First-principles data

We ran RPBE on PdAu2Sn in Fm-3m and found that its formation enthalpy is -0.12 eV per atom.
When Ge3SSe2 in Immm is calculated with PBEsol (remark: doubtful: it includes the strain energy of another functional's geometry), the formation enthalpy is -0.25 eV per atom.
We ran PBE+D3(BJ) on WReSe2Te2 in P-6m2 and found that its formation enthalpy is -0.15 eV per atom.
We ran r²SCAN on Cr3MnGaIn in P4mm and found that its formation enthalpy is 0.30 eV per atom.
We ran r²SCAN on Sb2Ga3AlP6 in P1 (remark: doubtful: it includes the strain energy of another functional's geometry) and found that its formation enthalpy is -0.21 eV per atom.
When Ni6CSn2 in P-62m is calculated with LDA, the formation enthalpy is -0.02 eV per atom.
When FePt2Au in P4/mmm is calculated with MACE-MPA-0 (machine-learned potential) (remark: not the ground state), the formation enthalpy is -0.05 eV per atom.
We ran AM05 on Al4AsP3 in P-43m (remark: doubtful: it includes the strain energy of another functional's geometry) and found that its formation enthalpy is -0.49 eV per atom.
We ran PBE on CaSrTi2O6 in Pmm2 and found that its formation enthalpy is -3.12 eV per atom.
We ran MACE-MPA-0 (machine-learned potential) on MnCoNi6 in P4/mmm and found that its formation enthalpy is -0.05 eV per atom.
We ran PET-OMat-S (machine-learned potential) on WMoSe2Te2 in P3m1 (remark: doubtful: it includes the strain energy of another functional's geometry) and found that its formation enthalpy is -0.34 eV per atom.
When W3SO12 in Pmmm is calculated with PBEsol (remark: doubtful: it includes the strain energy of another functional's geometry), the formation enthalpy is -1.64 eV per atom.